Formula, System, Theory, Remark, Result
NH₃* → NH₂* + H* on acac-precovered Rh(111) (1.9 acac/nm²), "1.57 nm² cell, acac: acetylacetonate", harmonic transition-state theory on rev-vdW-DF2, this method missed its lab check on clean surfaces' barriers; any barrier to entering the layer is left out, "log10(sr) at 300 °C, with sr the reactive sticking coefficient without blocking by the layer -3.7"
gaseous CoCl2(OH2), -, ωB97M-V//PBE0-D3(BJ), -, ground-state 2S+1 4